DFT results

## Ga on Si's site near the interface of Si3N4 on the polar faces of GaN, 5.6 Å into the amorphous Si3N4 from interface 1, the Ga face, (0001), of GaN against Si3N4, at a site bonded to 4 N
hybrid DFT (HSE06) results
remark: one site in one model; includes a wider rearrangement of the stack; involves a charge at which the stack's own anions bond to each other; its depth differs with its charge; this method missed its lab check
transition level above valence band of GaN (+1/-1): 1.53 eV
transition level below conduction band of GaN (+1/-1): 1.68 eV
transition level above valence band of amorphous Si3N4 (+1/-1): 1.16 eV
transition level below conduction band of amorphous Si3N4 (+1/-1): 3.28 eV

## (V_O + 2H) defect near the interface of Al2O3 with the GaN(0001) substrate, depth 4.8 Å in a-Al2O3 from interface 1 with the Ga face (0001) of GaN
DFT (r2SCAN) results
remark: one site in one model; the same calculation in HSE06 missed its lab check
transition level above valence band of GaN (+2/0): 2.07 eV

## interstitial O near the interface of SiO2 on the polar faces of GaN, interface 1: Ga-face GaN(0001)/SiO2, 0.1 Å into GaN, coordination: 2 Si (q = 0), 2 Ga (q = -2)
HISS results
remark: one site in one model; the same calculation in HSE06 missed its lab check
transition level above valence band of GaN (-1/-2): 2.67 eV

## O vacancy close to the GaN(0001)/Al2SiO5 interface, 3.0 Å into a-Al2SiO5 from interface 1, Ga-face GaN(0001)/a-Al2SiO5, site bonded to 1 Al and 1 Si
HISS results
remark: one site in one model; a metastable level in HSE06; includes a wider rearrangement of the stack; not converged with the cell's size; a lower structure may be missing; the same calculation in HSE06 missed its lab check
transition level above valence band of GaN (+2/+1): 3.40 eV